Calculated properties

Y2SSeH2 (P-3m1), V_Y^{0}, 24-atom supercell by r2SCAN+rVV10 (remark: doubtful: the moment doesn't fit the electron count, so bands are partly filled on this k-mesh) → net spin moment of the cell 2.778 μB, largest spin moment on one atom 0.435 μB
Nb-Au compound NbAu2 (P6/mmm), Nb-site vanadium, 1/9 substitution by r2SCAN+D3(BJ) (remark: doubtful) → net spin moment of the cell 1.586 μB
BaCuBiTe3 (barium copper bismuth telluride) (P-1), V_Bi^{0}, 36-atom supercell by HSE06 (remark: doubtful) → net spin moment of the cell 0.000 μB, largest spin moment on one atom 0.121 μB
VTaO4 (vanadium tantalum oxide) (C2/m), F_i^{0}, 36-atom supercell by r2SCAN+D3(BJ)-ATM → net spin moment of the cell 11 μB, largest spin moment on one atom 1.589 μB
ordered AlP0.8Sb0.2 (I-4), V_Sb^{0}, 40-atom supercell by r2SCAN → net spin moment of the cell 1 μB, largest spin moment on one atom 0.064 μB
Rb2Se2O7 (C2/c), N substituting for O (site 1 of 4), 1 in 28 by r2SCAN → net spin moment of the cell 1 μB, largest spin moment on one atom 0.694 μB
BaY2O4 (barium yttrium oxide) (Fd-3m), V_Ba^{0}, 28-atom supercell by PBEsol+SOC → net spin moment of the cell 1.996 μB, largest spin moment on one atom 0.360 μB, largest orbital moment on one atom, in size 0.009 μB
CsNaPb2Br6 (R3), neutral Pb vacancy (site 2 of 2), 40-atom cell by PBEsol (remark: doubtful) → net spin moment of the cell 0.395 μB, largest spin moment on one atom 0.043 μB
hexagonal GeSb4Te7 (P-3m1), Mo_Sb (site 2 of 2), 1/12 substitution by r2SCAN+rVV10 → net spin moment of the cell 3 μB, largest spin moment on one atom 2.325 μB
CrI3 (chromium iodide), Mn_Cr in a sheet, 1/8 substitution by BLYP → net spin moment of the cell 25 μB, largest spin moment on one atom 3.998 μB
Sn5Ge5Si2 (P3m1), Al_Ge (site 1 of 5), 1/15 substitution by LDA (remark: doubtful) → net spin moment of the cell 0.343 μB, largest spin moment on one atom 0.035 μB
SrY2O4 (strontium yttrium oxide) (I41/amd), K_Sr, 1/4 substitution by AM05 → net spin moment of the cell 1 μB, largest spin moment on one atom 0.161 μB